monoclinic In4PN2Sb (Pm, monoclinic) | mBEEF (remark: doubtful: it includes the strain energy of another functional's geometry) | mixing energy relative to In4N3Sb and In4P3Sb in the Pmm2 structure 37.10 meV atom⁻¹
In4P2NSb (Pmm2) | SCAN (remark: doubtful: it includes the strain energy of another functional's geometry) | mixing energy relative to In4N3Sb and In4P3Sb in the Pmm2 structure 33.90 meV atom⁻¹